Calculated properties

At the PET-OMat-S (machine-learned potential) level, Nb3CoNi2Si3 (P3m1) (-0.5% (0001) biaxial strain) shows a cell volume per atom of 15.3 Å3/atom.
At the r2SCAN+D3(BJ) level, HfZrV2Se8 (P2/m) (at 1 GPa) shows a cell volume per atom of 22.2 Å3/atom.